First-principles data

PBE gives HfZr2VN4 [Pmm2] (spins alternating (001) planes) a density of states within about 0.4 eV of the Fermi level of 0.424 states/eV per atom, a largest spin moment on one atom of 1.408 μB and an energy relative to the ferromagnetic start of -14.87 meV per V atom. SevenNet-0 (machine-learned potential) predicts that HgMg5O6 [C2/m] has a bulk modulus of 150 GPa. PBEsol gives tetragonal SZO [I4/mcm] a density of 5.501 g/cm³, a mean distance to the nearest neighbour of 2.184 Å, a lattice constant a of 5.736 Å, a lattice constant c of 8.324 Å and a mean distance from the Zr site to its 6 nearest neighbours of 2.085 Å. In the lab, it shows a density of 5.3 g/cm³ (tetragonal perovskite, 1173 K, theoretical density) and a = 5.85, c = 8.295 Å (tetragonal, high-temperature form, above 900 C). PBE+U predicts that NaAlMnO4 [P6222] has a lattice constant a of 5.941 Å and a lattice constant c of 10.71 Å. LAK predicts that C3Pb5 [Pmm2] has a density of states within about 0.2 eV of the Fermi level of 0.239 states/eV per atom. LDA gives CuNaO [I4/mmm] (+2% biaxial strain in the (001) plane, other dimensions held) a hole mass (harmonic mean over directions) of 3.295 m_e, an energy relative to the unstrained cell of 5.641 meV/atom and a mean in-plane stress, positive in tension of 3.005 GPa. PET-OMat-S (machine-learned potential) predicts that SrTi2SnO6 [P4/mmm] (at 3 GPa) has a volume of 12.1 Å³/atom. HSE06@PBE gives Ga2SSe [P3m1] a calculated band gap of 2.02 eV.